C14H22N2NiO4S4 [P-1]; r2SCAN+SOC; valence split off energy 0.17 eV; valence spin splitting 0.00 meV; valence spin splitting coefficient α 0.00 eV Å; conduction spin splitting 0.00 meV; conduction spin splitting coefficient α 0.00 eV Å
EuMgPb [#62]; DFT-r2SCAN; formation energy -0.6 eV/atom
ZnMoF5 [P21/c]; r2SCAN+U; electrons per atom (filled shells, Zn 3d) 9.9; band centre from the valence band top (filled shells, Zn 3d) -4.94 eV; electrons per atom (filled shells, Mo 4d) 3.8; band centre from the valence band top (filled shells, Mo 4d) -2.50 eV; electrons per atom (filled shells, F 2p) 5.7; band centre from the valence band top (filled shells, F 2p) -4.57 eV
Ca₅MnO₆ [#12]; r2SCAN+U; shear modulus 77.7 GPa; Young's modulus 192 GPa; Poisson ratio 0.24; density 3.66 g/cm³; hydrostatic bulk modulus 122 GPa; universal anisotropy index 0.00
BaH₂P₂O₆·2H₂O [#20]; DFT-r2SCAN; electrons per atom (filled shells, Ba 5p) 6.0; band centre from the valence band top (filled shells, Ba 5p) -10.48 eV; electrons per atom (filled shells, H 1s) 0.4; band centre from the valence band top (filled shells, H 1s) -7.07 eV; electrons per atom (filled shells, P 3p) 1.5; band centre from the valence band top (filled shells, P 3p) -5.34 eV
Ca₃IrIn₃Ge₂ [#189]; DFT-r2SCAN; reflectance (450 nm) 50 %; reflectance (550 nm) 52 %; reflectance (633 nm) 49 %; reflectance (650 nm) 49 %
Sr₂MgAu₃Sb₄ [#115]; r2SCAN+rVV10; colour CIELAB (L*) 72; colour CIELAB (a*) 0.00; colour CIELAB (b*) -1; colour CIELAB (C*) 1
K₄PbPu₃O₁₂ [#229]; DFT-r2SCAN; nearest neighbours (Pu–O) 1.90 Å; nearest neighbours (Pb–O) 2.41 Å; nearest neighbours (K–O) 3.05 Å
Mg2ZrRh [P4mm]; DFT-r2SCAN; mean Bader basin volume (Mg) 11.2 Å³; mean Bader basin volume (Zr) 24.5 Å³; mean Bader basin volume (Rh) 31.2 Å³
Sc₅Pt₂Sb [#140]; DFT-r2SCAN; field gradient Vzz (Sb) 1.78 ×10²¹ V/m²; field gradient's asymmetry (Sb) 0.00; quadrupole coupling size (Sb) 23.4 MHz; highest NQR line (Sb) 7.01 MHz
YbNiSn [#62]; DFT-r2SCAN; bulk modulus 83 GPa
Sr2Cu3AuAl4 [P-4m2]; DFT-r2SCAN; states at the Fermi level per eV per atom of its element (Sr 4d) 0.57; states at the Fermi level per eV per atom of its element (Cu 3d) 0.097; states at the Fermi level per eV per atom of its element (Au 5d) 0.10; states at the Fermi level per eV per atom of its element (Al 3p) 0.57